With r2SCAN+rVV10, we obtain for the (102) surface of CdIn2SnP4 [I-42m] an ionization potential of 5.4 eV. Calculations on the B1 Ca3 O3 Sb1(11-28) surface [P6_3/mmc] with DFT-r2SCAN yield an ionization potential of 3.7 eV. With DFT-r2SCAN, we obtain for the Al1 As1 O4(100) surface [Cmmm] an ionization potential of 7.9 eV. Calculations on the Hg1 S2(100) surface [C2/c] with DFT-r2SCAN yield an ionization potential of 5.5 eV. Calculations on the Mg1 Te2 Tl2(0001) surface [R-3m] with r2SCAN+rVV10 yield an ionization potential of 3.4 eV. With DFT-r2SCAN, we obtain for the (10-1) surface of Ca3Al2Sb4 [C2/c] an ionization potential of 4.2 eV. With r2SCAN+rVV10, we obtain for the Mg1 O3 Pd1(001) surface [P2_1/c] an ionization potential of 6.0 eV. Calculations on the Cs2 Na1 Ni1 Pd2 Rh1 Te6(001) surface [C2/m] (spin-paired calculation) with r2SCAN+rVV10 yield an ionization potential of 2.7 eV. Calculations on the (11-1) surface of Tl2Ta3NbO11 [C2/c] with DFT-r2SCAN yield an ionization potential of 7.1 eV. With DFT-r2SCAN, we obtain for the (001) surface of Cu3TaTe4 [I-4c2] an ionization potential of 4.8 eV. Calculations on the Ag2 In1 S4 Sc1(110) surface [Imma] with DFT-r2SCAN yield an ionization potential of 5.6 eV. Calculations on the Cu2 Se1(100) surface [P2_1/c] with r2SCAN+rVV10 yield an ionization potential of 4.7 eV. With r2SCAN+rVV10, we obtain for the Ge1 Pt1 S1(010) surface [Pca2_1] an ionization potential of 5.9 eV. Calculations on the (10-11) surface of Al2H3F3 [R32] with DFT-r2SCAN yield an ionization potential of 7.2 eV. Calculations on the B2 C14 Ca1(010) surface [Imm2] with DFT-r2SCAN yield an ionization potential of 1.9 eV. With r2SCAN+rVV10, we obtain for the Bi14 O26 Te7(100) surface [Fmm2] an ionization potential of 3.6 eV.